## GdV₄Mn₃O₁₂ in #204
PBEsol results
density of states within about 0.4 eV of the Fermi level: 0.777 states/eV per atom
spin polarisation near the Fermi level: 2.33 %
largest spin moment on one atom: 6.909 μB

## ordered V₂Ge₀.₅Si₀.₅N in #187, neutral vanadium vacancy (site 2 of 2), 32-atom supercell, elemental reference states
PBEsol results
formation energy: 1.40 eV

## BaHfWN4 in P21/m, (100) surface, 10.8 Å film
mTASK results
electron affinity: 1.46 eV

## BaV₂O₆ in #14
MACE-MPA-0 (machine-learned potential) results
volume: 14.1 Å³/atom

## YAgS2, (001) film, about 12 Å thick (on the ordered crystal's own axes), with O for the outermost S
HISS results
calculated smallest direct gap: 2.137 eV

## Sr2Ni3 in Cmce
mBEEF results
remark: doubtful: it includes the strain energy of another functional's geometry
formation energy: 0.03 eV/atom

## ordered Ta₅Mo₀.₅W₀.₅Co₄ in #139
r2SCAN results
density: 14.58 g/cm³
mean distance to the nearest neighbour: 2.660 Å
lattice constant a: 4.494 Å
lattice constant c: 28.88 Å
mean distance from Mo to its 14 nearest neighbours: 2.914 Å
mean distance from W to its 14 nearest neighbours: 2.914 Å

## HfMnCu₄Ga₂ in #123
GAM results
calculated band gap: 0.00 eV

## (11-20)-oriented HgGeS surface in #156, 5.3 Å thick
PBEsol results
surface energy: 0.35 J/m2

## Rh₅Cu in #123
LDA results
remark: doubtful: it includes the strain energy of another functional's geometry
formation energy: 0.06 eV/atom

## Sc5SbSe5, (100) film, about 12 Å thick (on the ordered crystal's own axes), with Bi for the outermost Sc
vdW-DF2 results
ionization potential: 4.32 eV

## Ta₂Ti₃Ru₇ in #156
PBEsol results
density of states within about 0.4 eV of the Fermi level: 1.094 states/eV per atom

## TiSn₂PtSe₈ in #10, neutral selenium vacancy (next to 1 Sn and 2 Ti), supercell size: 24 atoms
r²SCAN+SOC results
density of states within about 0.4 eV of the Fermi level: 0.169 states/eV per atom

## (100)-oriented Ti₂Te₃ surface in #12, 12.0 Å thick
HSE06 results
remark: doubtful
calculated smallest direct gap: 0.525 eV

## Ti₁₇PbO₁₈ in #160
r2SCAN results
lattice constant a: 8.768 Å
lattice constant c: 17.08 Å

## (100)-oriented TaB₂ surface in #141, 9.5 Å thick
BEEF-vdW results
work function: 5.24 eV
experimental value: TaB2 (P6/mmm): work function = 4.09 eV (298 K)

## LaZnSi in #194, neutral lanthanum vacancy (site 2 of 2), supercell size: 36 atoms
r²SCAN+SOC results
density of states within about 0.4 eV of the Fermi level: 0.519 states/eV per atom

## Pd₂In₃ in #164, silver substitutional on indium (11-fold site), 1-in-27 replacement
r²SCAN+SOC results
density of states within about 0.4 eV of the Fermi level: 0.258 states/eV per atom

## Ba₅Al₅Si in #187, neutral aluminum vacancy (3-fold site), supercell size: 44 atoms
HSE12s results
remark: doubtful
density of states within about 0.4 eV of the Fermi level: 0.358 states/eV per atom

## Cu₅PdAu₆In₄ in #69
r2SCAN results
volume: 16.4 Å³/atom

## YAgTeS in #35
r2SCAN results
hole mass (harmonic mean over directions): 0.498 m_e
energy of mixing from YAgS2 and YAgTe2 in the P-421m structure: 27.22 meV/atom

## Mg₂ScCu in #99, neutral copper on the scandium site, supercell size: 32 atoms
HSE06 results
density of states within about 0.4 eV of the Fermi level: 0.430 states/eV per atom

## Ga₃Al₃As₄Sb₂ in #25, neutral gallium on the antimony site (site 2 of 2), supercell size: 24 atoms
r2SCAN results
calculated gap between filled and empty levels: 0.000 eV
calculated widest gap near the Fermi level: 0.223 eV

## theta-Al₂O₃ in #12, tungsten substitutional on aluminum (4-fold site), 1-in-12 replacement
PBEsol results
net spin moment of the cell: 3 μB